DFT results

Crystal; Space group; Case; Method; Remark; Result
tetragonal TaCu3Zn2; P4/mmm, tetragonal; -; HSEsol; -; density of states within about 0.2 eV of the Fermi energy 0.314 states/eV per atom
cubic Mg6TiO8; Fm-3m, cubic; uniaxial [001] strain of -0.75%; r²SCAN+rVV10; -; "ΔE vs. the undeformed cell 0.456 meV per atom; axial stress under uniaxial loading (tensile positive) -1.772 GPa"
trigonal ZrMoCN; P31m, trigonal; -; r²SCAN+SOC; -; calculated bandgap energy 0.0 eV
cubic Tl4SbBi3; P-43m, cubic; in the unit cell of In4SbBi3; PBEsol; without LO-TO splitting; highest phonon wavenumber at q = 0 (without LO–TO splitting) 145 cm⁻¹
orthorhombic CsBrF2; Pnnm, orthorhombic; biaxially strained by +1% in the (010) plane; r²SCAN; -; low-frequency dielectric constant 5
monoclinic AgCuGa2Te3S; Cm, monoclinic; biaxially strained by +1.5% in the (001) plane; PBEsol; -; V/N 26 A^3/atom
tetragonal MgScHf; I4mm, tetragonal; -; HSEsol; -; "density of states within about 0.2 eV of the Fermi energy 0.414 states/eV per atom; mean Fermi velocity ⟨vF⟩ 4.491 10⁵ m/s"
rhombohedral Sr2AsI; R-3m, rhombohedral; uniaxial [1-100] strain of -1.5%; GW (G0W0 from r²SCAN); -; calculated lowest direct bandgap 2.759 eV
hexagonal V2Cu3Ir3; P-6m2, hexagonal; -; r²SCAN+SOC; -; E_form -0.3 eV per atom
Sc2NbZn; P4/mmm; -; HISS; -; calculated bandgap energy 0.0 eV
Sc2GaAlN4; C2/m; at 8 GPa; LDA; -; calculated lowest direct bandgap 1.537 eV
rhombohedral Ge3C; R3m, rhombohedral; -; SCAN; -; density of states within about 0.2 eV of the Fermi energy 0.118 states/eV per atom